First-principles data

AMSET without the carriers' screening of phonons (r²SCAN's bands fitted to HSE06's, with spin-orbit coupling) run on löllingite-type ruthenium diarsenide, temperature: 300, bands: hse06, carriers: electrons, doping: 19 finished: thermoelectric power from AMSET for 10¹⁹ electrons/cm³ at room temperature = -284 μV K⁻¹, n-type PF_max at room temperature calculated with AMSET = 19.0 μW/(cm K²), AMSET power factor at room temperature and optimal electron doping along the most favourable axis = 24.9 μW/(cm K²), n-type power factor anisotropy at room temperature (AMSET, best-axis peak over worst-axis value at the same doping) = 2.5, peak n-type ZT at room temperature with an assumed lattice thermal conductivity = 0.41